Simulation summary

Calculations on Cs2(N3)I [P4/mbm] with r2SCAN+rVV10 shifted to the HSE06 gap yield a direct absorption onset at α = 1 μm⁻¹ of 5.50 eV, a calculated offset of the absorption onset above the band gap of 0.18 eV, a direct absorption onset at α = 10 μm⁻¹ of 5.77 eV, a direct contribution to the absorption coefficient at 589 nm of 0.00 per μm and an ideal solar conversion efficiency of a 0.5 micron thick PV cell without phonon-assisted absorption of 0.0 %. With DFT-r2SCAN, we obtain for MoCr4Al [F-43m] a closest Cr–Cr contact distance of 2.37 Å, a Cr–Al nearest-neighbor distance of 2.79 Å and a Mo–Cr nearest-neighbor distance of 2.79 Å. Calculations on CrRh2Ir5 [I4/mmm] with DFT-r2SCAN yield a Cr 3d electron count per atom (filled states) of 5.0, an EF-referenced center of mass of the occupied Cr 3d partial DOS of -2.53 eV, a Rh 4d electron count per atom (filled states) of 8.2, an EF-referenced center of mass of the occupied Rh 4d partial DOS of -3.25 eV, an Ir 5d electron count per atom (filled states) of 7.8 and an EF-referenced center of mass of the occupied Ir 5d partial DOS of -3.76 eV. With r2SCAN+rVV10, we obtain for Li2InPaBr8 [P2/m] a Li–Br nearest-neighbor distance of 2.44 Å, a Pa–Br nearest-neighbor distance of 2.68 Å and an In–Br nearest-neighbor distance of 3.05 Å. With DFT-r2SCAN, we obtain for Sr2MnPt4Sn3 [P-4m2] an electronic density of states N(EF) with SO coupling of 0.44 per eV per atom. With DFT-r2SCAN, we obtain for ordered SrMg0.5Zn1.5Cu2 [P-4m2] an electronic density of states at the Fermi level N(EF) of 0.45 per eV per atom. With DFT-r2SCAN, we obtain for Mg2InSn2 [P4/mbm] a heat of formation of -0.02 eV atom⁻¹. Calculations on LaNiGe2 [Cmmm] with DFT-r2SCAN yield a bare conduction-electron plasma energy Ep of 3.87 eV, a minimum Drude plasma frequency over polarization directions of 2.16 eV, a first (lowest) plasmon energy of 14.83 eV, a localised surface plasmon Q factor (−ε1/ε2) for 633 nm light of 0.05, a percentage of solar radiation absorbed by an opaque slab of 45 % and a fraction of daylight transmitted by a 10-nm-thick film of 29 %.